Calculated properties

compound & case & theory & remark & result \\
\hline
loss of one Cl atom from adsorbed SiClF$_{3}$ to the surface, forming SiF$_{3}$* and Cl*, on Si-terminated TiSi$_{2}$ (C54) (111) & - & harmonic transition-state theory on RPBE//rev-vdW-DF2 & - & log10 of the reverse rate coefficient in s⁻¹ per surface site at 300 °C, for unit coverages of the reacting species 2.8; base-10 logarithm of the reactive sticking coefficient at 300 °C -13.2 \\
decomposition of surface-bound CN to surface-bound carbon and nitrogen atoms on silicon/titanium-terminated Ti$_{5}$Si$_{3}$(0001) & - & harmonic transition-state theory on optB88-vdW//rev-vdW-DF2 & the same calculation in rev-vdW-DF2 missed its lab check on barriers; the program warned about an electronic state; a lower minimum than the products' lies just after the saddle & log10 of the reverse rate coefficient in s⁻¹ per surface site at 300 °C, for unit coverages of the reacting species -12.4 \\
HF* + O* → OH* + F* on Ir(111) & - & harmonic transition-state theory on rev-vdW-DF2 & this method missed its lab check on barriers; a lower minimum than the products' lies just after the saddle & log10 of the reverse rate coefficient in s⁻¹ per surface site at 300 °C, for unit coverages of the reacting species 13.1 \\
dissociation of SiH$_{2}$N(C(CH$_{3}$)(NCH$_{3}$))(CH$_{3}$)* into SiHN(C(CH$_{3}$)(NCH$_{3}$))(CH$_{3}$)* and H* on Ru(0001) & - & harmonic transition-state theory on RPBE//rev-vdW-DF2 & - & log10 of the reverse rate coefficient in s⁻¹ per surface site at 300 °C, for unit coverages of the reacting species 11.6 \\
the reaction SiClN(C(CH3)(NCH(CH3)2))(CH(CH3)2)* → SiN(C(CH3)(NCH(CH3)2))(CH(CH3)2)* + Cl* on Ni-terminated δ-Ni2Si(100) (axes b < a < c) & - & harmonic transition-state theory on r²SCAN+rVV10//rev-vdW-DF2 & the same calculation in rev-vdW-DF2 missed its lab check on barriers; the surface itself rearranges & log10 of the reverse rate coefficient in s⁻¹ per surface site at 300 °C, for unit coverages of the reacting species 9.3 \\
ALD surface step H$_{2}$O* + F* → HF* + OH* on Mo(110) with 10.7 nm⁻² of preadsorbed F & in-plane cell area 1.12 nm² & harmonic transition-state theory on r²SCAN+rVV10//rev-vdW-DF2 & the same calculation in rev-vdW-DF2 missed its lab check on clean surfaces' barriers; an adsorbed state may be short-lived; the layer has a lower arrangement that the search missed; the layer rearranges into a higher form than its reference, and a lower one may exist & log10 of the reverse rate coefficient in s⁻¹ per surface site at 300 °C, for unit coverages of the reacting species 8.9 \\
CH$_{3}$C(ads) → CH$_{2}$C(ads) + H(ads) on Si-terminated tetragonal WSi$_{2}$(112) & - & harmonic transition-state theory on rev-vdW-DF2 & this method missed its lab check on barriers; the surface itself rearranges & log10 of the reverse rate coefficient in s⁻¹ per surface site at 300 °C, for unit coverages of the reacting species 4.0 \\
surface reaction between Al(CH$_{3}$)$_{3}$* and RhF$_{6}$* giving Al(CH$_{3}$)$_{3}$F* and RhF$_{5}$* on rhodium (111) & - & harmonic transition-state theory on rev-vdW-DF2 & this method missed its lab check on barriers; a bond is so stretched that an adsorbate may be little more than its pieces; a pose with a barely broken bond is lower; only an estimate, as no saddle converged; further bonds break past the saddle & log10 of the reverse rate coefficient in s⁻¹ per surface site at 300 °C, for unit coverages of the reacting species 0.7 \\
SiHI$_{2}$* dissociation to SiI$_{2}$* + H* on the NiSi(111) surface exposing both Ni and Si & - & harmonic transition-state theory on optB88-vdW//rev-vdW-DF2 & the same calculation in rev-vdW-DF2 missed its lab check on barriers; the surface itself rearranges; a bond is so stretched that an adsorbate may be little more than its pieces; no saddle, as the path falls straight to the products & log10 of the reverse rate coefficient in s⁻¹ per surface site at 300 °C, for unit coverages of the reacting species 4.7 \\
elementary step TaI5* + AlCl2* → TaI4* + AlCl2I* on Al-terminated Al3Ta(110) & - & harmonic transition-state theory on optB88-vdW//rev-vdW-DF2 & the same calculation in rev-vdW-DF2 missed its lab check on barriers & log10 of the reverse rate coefficient in s⁻¹ per surface site at 300 °C, for unit coverages of the reacting species -1.2 \\
the reaction Zn(C2H5)(hfac)* → Zn(hfac)* + C2H5* on Cu(111) & hfac: hexafluoroacetylacetonate & harmonic transition-state theory on RPBE//rev-vdW-DF2 & - & log10 of the reverse rate coefficient in s⁻¹ per surface site at 300 °C, for unit coverages of the reacting species 9.0; base-10 logarithm of the reactive sticking coefficient at 300 °C -9.9 \\
step in which adsorbed MoF$_{5}$ and adsorbed SiCl$_{3}$ react to give adsorbed MoF$_{4}$ and adsorbed SiCl$_{3}$F on Si-terminated Mo$_{3}$Si(110) & - & harmonic transition-state theory on optB88-vdW//rev-vdW-DF2 & the same calculation in rev-vdW-DF2 missed its lab check on barriers; a bond is so stretched that an adsorbate may be little more than its pieces; further bonds break past the saddle & log10 of the reverse rate coefficient in s⁻¹ per surface site at 300 °C, for unit coverages of the reacting species 5.6 \\